Calculated properties

r2SCAN+U predicts that olivine-type lithium cobalt arsenate has a largest atomic moment of 2.61 μB, a magnetisation of 0.00 T and a lead of parallel spins over the best other order of -13 meV per magnetic atom.